cubic MoCr$_{2}$ in #227, neutral V$_{Mo}$, 24-atom cell; optB86b-vdW; density of states within about 0.4 eV of the Fermi level: 1.141 states/eV per atom
monoclinic Mg$_{11}$ZnSc in #12; r2SCAN; density of states within about 0.4 eV of the Fermi level: 0.402 states/eV per atom